vdW-DF-cx predicts that ScNi4Pt [Cmmm, no. 65] (remark: doubtful: it includes the strain energy of another functional's geometry) has an energy of mixing from ScNi5 and ScPt5 in the P6/mmm structure of -59.41 meV/atom.